clean TiN(100), reaction [C4H10N]* + MoCl5 → Cl* + [C4H10N]MoCl4* at a full inhibitor layer of butylamine (bound by BuNH2 → C4H10N* + ½ H2; 5.6 per nm²), less one molecule per cell,, 1.78 nm² supercell by r²SCAN+rVV10 (remark: not checked against measurements; in the adsorbed product the ligand only bridges to the surface) → reaction energy (from the separated reactants to the adsorbed products) -3.18 eV
amorphous HfO2 with 6.7 OH per nm², reaction Hf(NMe2)4 → HfC8H24N4(H)* (in which the surface's O-H bond parts, with what it took from the surface in brackets; Hf(NMe2)4 = tetrakis(dimethylamido)hafnium) at a full inhibitor layer of 1-octanethiol (bound by OctSH + OH* → C8H17S* + H2O; 4.2 per nm²), less one molecule per cell,, 1.19 nm² cell by r²SCAN+rVV10 (remark: not checked against measurements; one patch of a glass that a learned potential made) → reaction energy (from the separated reactants to the adsorbed products) -1.62 eV
clean NiSi(010) (Pnma setting, b the shortest axis), reaction [C4H9S]* + Ru(tmm)(CO)3 → [C4H9S]Ru(tmm)(CO)2* + CO (Ru(tmm)(CO)3 = tricarbonyl(trimethylenemethane)ruthenium) at a full inhibitor layer of butanethiol (bound by BuSH → C4H9S* + H*; 4.4 per nm²), less one molecule per cell,, 1.13 nm² supercell by r²SCAN+rVV10 (remark: not checked against measurements; a spectator ligand has slipped on or left its metal; other bonds change too; the reference layer relaxed to a lower form; the slab has a lower form) → reaction energy (from the separated reactants to the adsorbed products) 0.99 eV, reaction energy (from the separated reactants to the separated products) 2.82 eV
amorphous Si$_2$N$_2$O surface model with NH$_2$, OH and NH groups at respective areal densities of 1.7, 3.4 and 3.4 nm⁻², reaction N-H* + Ru(PhEt)(Et-chd) → N-Ru(Et-chd)(PhEt·H)* (Ru(PhEt)(Et-chd) = (1-ethyl-1,4-cyclohexadiene)(ethylbenzene)ruthenium), 1.18 nm² supercell by ωB97M-V//r²SCAN+rVV10 (remark: not checked against measurements; its edge-sharing tetrahedra may be unusually reactive; one patch of a glass that a learned potential made; the slab has a lower form) → reaction energy (from the separated reactants to the adsorbed products) 0.37 eV
bare Mo(110), reaction [O]* + Mo(CO)6 → [O]Mo(CO)5* + CO at a full inhibitor layer of acetic acid (bound by AcOH → C2H3O* + O* + ½ H2; 3.9 per nm²), 1.54 nm² cell by rev-vdW-DF2//r²SCAN+rVV10 (remark: not checked against measurements) → reaction energy (from the separated reactants to the adsorbed products) -0.36 eV, reaction energy (from the separated reactants to the separated products) 0.67 eV
Cu (111), bare, reaction SiH3(NSi2H6) → SiH3* + NSi2H6* at a full inhibitor layer of butanethiol (bound by BuSH → C4H9S* + ½ H2; 6.1 per nm²), less one molecule per cell,, 1.48 nm² supercell by r²SCAN+rVV10 (remark: not checked against measurements; includes a rearrangement of the surface; other bonds change too; the inhibitors move aside, over an unknown barrier) → reaction energy (from the separated reactants to the adsorbed products) 0.88 eV
amorphous Al$_2$O$_3$ film surface with an areal OH density of 7.2/nm², reaction Si3H8 → SiH(SiH3)2* + H* (with one of the surface's OH pulled off it and onto the Si in the product's settled form, so that the unit has no bond to the surface), 1.11 nm² supercell by optB88-vdW//r²SCAN+rVV10 (remark: not checked against measurements; a product has no bond to the surface, and might desorb; one patch of a glass that a learned potential made; the slab has a lower form) → reaction energy (from the separated reactants to the adsorbed products, with the surface annealed) -0.35 eV
W (110), bare, reaction C5H14NSi* + H2 → SiMe3(NMe2) + H* at a full inhibitor layer of (dimethylamino)trimethylsilane (bound by SiMe3(NMe2) → SiC5H14N* + ½ H2; 2.0 per nm²), 1.48 nm² supercell by rev-vdW-DF2//r²SCAN+rVV10 (remark: r2SCAN+rVV10 missed its lab check on layers' densities and losses) → reaction energy (from the separated reactants to the adsorbed products) -0.44 eV, reaction energy (from the separated reactants to the separated products) 0.46 eV, desorption energy of the gaseous product 0.91 eV
bare Ru(0001), reaction Ru(tmm)(CO)3 → Ru(tmm)(CO)2* + CO* (Ru(tmm)(CO)3 = tricarbonyl(trimethylenemethane)ruthenium) at a full inhibitor layer of imidazole (bound by imidazole → C3H3N2* + ½ H2; 4.4 per nm²), 1.57 nm² cell by rev-vdW-DF2//r²SCAN+rVV10 (remark: not checked against measurements; the inhibitors move aside, over an unknown barrier) → reaction energy (from the separated reactants to the adsorbed products) -0.40 eV
m-ZrO$_2$($\bar{1}$11), hydroxylated with 4.5 μ2-OH per nm², bearing the product of O-H* + MoOF$_4$ → O-MoOF$_3$* + HF, reaction MoOF3* + H2 → MoHOF2* + HF, 1.33 nm² supercell by optB88-vdW//r²SCAN+rVV10 (remark: not checked against measurements) → reaction energy (from the separated reactants to the adsorbed products) 1.05 eV, reaction energy (from the separated reactants to the separated products) 1.48 eV, desorption energy of the gaseous product 0.43 eV
amorphous Si$_3$N$_4$ with 4.3×10¹⁴ cm⁻² NH$_2$ and 4.3×10¹⁴ cm⁻² NH, reaction [C9H21NO3Si]H* + HfCl4 → [C9H21NO3Si]HfCl3* + HCl at a full inhibitor layer of (3-aminopropyl)triethoxysilane (bound by APTES → SiC9H22NO3* + H*; 1.7 per nm²), 1.16 nm² supercell by optB88-vdW//r²SCAN+rVV10 (remark: not checked against measurements; its edge-sharing tetrahedra may be unusually reactive; one patch of a glass that a learned potential made; the reference layer relaxed to a lower form; the slab has a lower form) → reaction energy (from the separated reactants to the separated products) 0.06 eV
amorphous Ta$_2$O$_5$ at an OH density of 4.7 per nm² with adsorbed Ru(chd)(CO)$_2$*, formed by loss of CO from Ru(chd)(CO)$_3$, reaction Ru(chd)(CO)2* + H2 → Ru(chd)(CO)(H2)* + CO, 1.27 nm² supercell by rev-vdW-DF2//r²SCAN+rVV10 (remark: not checked against measurements; one patch of a glass that a learned potential made; the precursor's own reaction is doubtful; the slab has a lower form) → reaction energy (from the separated reactants to the adsorbed products) 1.18 eV, reaction energy (from the separated reactants to the separated products) 1.50 eV, desorption energy of the gaseous product 0.32 eV
AlN(0001), with NH2 on three in four of the top Al atoms and NH3 on the rest, carrying the product of Ru(chd)(CO)3 → Ru(chd)(CO)2* + CO, reaction Ru(chd)(CO)2* + H2 → Ru(chd)(CO)(H2)* + CO (with further changes of bonds), 1.00 nm² supercell by optB88-vdW//r²SCAN+rVV10 (remark: not checked against measurements; the polar slab has an unscreened field; the reference surface relaxed to a lower form; the surface rearranged as it relaxed) → reaction energy (from the separated reactants to the adsorbed products) 1.37 eV, reaction energy (from the separated reactants to the separated products) 1.63 eV, desorption energy of the gaseous product 0.26 eV
H/Ge(100)-(2×1) at one H per dimer atom, reaction MoCl5 → MoCl4* + Cl*, 1.28 nm² supercell by optB88-vdW//r²SCAN+rVV10 (remark: not checked against measurements) → reaction energy (from the separated reactants to the adsorbed products, with the surface annealed) -1.07 eV
amorphous SiO2 with 4.1 OH per nm², reaction O-H* + Mo(MeCp)(CO)2(NO) → O-Mo(CO)2(NO)* + MeCpH (Mo(MeCp)(CO)2(NO) = dicarbonyl(methylcyclopentadienyl)(nitrosyl)molybdenum) at a full inhibitor layer of (dimethylamino)trimethylsilane (bound by SiMe3(NMe2) + H* → SiC3H9* + C2H7N; 2.8 per nm²), 1.45 nm² cell by r²SCAN+rVV10 (remark: not checked against measurements; one patch of a glass that a learned potential made; the slab has a lower form) → reaction energy (from the separated reactants to the adsorbed products) 1.27 eV, reaction energy (from the separated reactants to the separated products) 1.11 eV
Si$_{0.5}$Ge$_{0.5}$(100) with Si-OH and Ge-H on every dimer, zigzagging between the two sides of the row, reaction Ru(tmm)(CO)3 → Ru(tmm)(CO)2* + CO (Ru(tmm)(CO)3 = tricarbonyl(trimethylenemethane)ruthenium) at a full inhibitor layer of (dimethylamino)trimethylsilane (bound by SiMe3(NMe2) + H* → SiC3H9* + C2H7N; 3.3 per nm²), less one molecule per cell,, 1.22 nm² supercell by HSE06-D3(BJ)//r²SCAN+rVV10 (remark: not checked against measurements; one random arrangement of the alloy) → reaction energy (from the separated reactants to the separated products) 0.91 eV
clean TiC(100), reaction [C4H9S]* + Hf(NMe2)4 → NMe2* + [C4H9S]Hf(NMe2)3 (Hf(NMe2)4 = tetrakis(dimethylamido)hafnium) at a full inhibitor layer of butanethiol (bound by BuSH → C4H9S* + H*; 2.5 per nm²), less one molecule per cell,, 1.21 nm² supercell by rev-vdW-DF2//r²SCAN+rVV10 (remark: not checked against measurements) → reaction energy (from the separated reactants to the adsorbed products) -0.63 eV
amorphous WO3 with 4.1 OH per nm² (a model of tungsten's native oxide), carrying the product of Mo(C6H6)2 → Mo(C6H6)* + C6H6, reaction Mo(C6H6)* + H2 → MoH(C6H6)* + H* (with that H on an atom that held the fragment), 1.46 nm² cell by rev-vdW-DF2//r²SCAN+rVV10 (remark: not checked against measurements; one patch of a glass that a learned potential made; the precursor's own reaction is doubtful) → reaction energy (from the separated reactants to the adsorbed products) 0.24 eV
amorphous MoO3 with 4.1 OH per nm² (a model of molybdenum's native oxide), reaction O-H* + Hf(NMe2)4 → O-Hf(NMe2)3* + HNMe2 (Hf(NMe2)4 = tetrakis(dimethylamido)hafnium) at a full inhibitor layer of pyridine (bound by pyridine → C5H4N* + H*; 2.0 per nm²), 1.46 nm² cell by optB88-vdW//r²SCAN+rVV10 (remark: not checked against measurements; a structure isn't fully relaxed; its electronic state is in doubt; one patch of a glass that a learned potential made) → reaction energy (from the separated reactants to the adsorbed products) -2.33 eV
Si(100)-(2×1), with one H on each dimer atom, carrying the product of MoOF4 → MoOF4* (with new covalent bonds, with further changes of bonds), reaction MoF4(μ-O)* + H2 → MoHF3(μ-O)* + HF, 1.18 nm² cell by rev-vdW-DF2//r²SCAN+rVV10 (remark: not checked against measurements; other bonds change too; the precursor's own reaction is doubtful) → reaction energy (from the separated reactants to the adsorbed products) 0.38 eV, reaction energy (from the separated reactants to the separated products) 0.66 eV, desorption energy of the gaseous product 0.28 eV
distorted cubic TaN(100), bare, reaction SiMe2(NMe2)2 → SiMe2(NMe2)* + NMe2* (SiMe2(NMe2)2 = bis(dimethylamino)dimethylsilane), 1.54 nm² supercell by RPBE//r²SCAN+rVV10 (remark: not checked against measurements; a structure isn't fully relaxed; its electronic state is in doubt; the ideal slab's distortion is peculiar to this cell) → reaction energy (from the separated reactants to the adsorbed products) 0.33 eV
wurtzite CoO(0001) with 5.7 bridging OH per nm² (a model of cobalt's native oxide), reaction O-H* + Hf(NMe2)4 → O-Hf(NMe2)3* + HNMe2 (Hf(NMe2)4 = tetrakis(dimethylamido)hafnium) at a full inhibitor layer of butylphosphonic acid (bound by BuPO3H2 → PC4H10O3* + H*; 2.8 per nm²), less one molecule per cell,, 1.40 nm² cell by r²SCAN+rVV10 (remark: not checked against measurements; a product has no bond to the surface, and might desorb) → reaction energy (from the separated reactants to the adsorbed products) -1.72 eV, reaction energy (from the separated reactants to the separated products) -1.11 eV
model ruthenium native oxide, disordered RuO$_2$ on Ru(0001), OH density 3.8 per nm², reaction Hf(NEtMe)4 → C12H31HfN4* + H* (by C-H scission; Hf(NEtMe)4 = tetrakis(ethylmethylamido)hafnium), 1.57 nm² supercell by rev-vdW-DF2//r²SCAN+rVV10 (remark: not checked against measurements; its electronic state is in doubt; one patch of a glass that a learned potential made) → reaction energy (from the separated reactants to the adsorbed products) -2.14 eV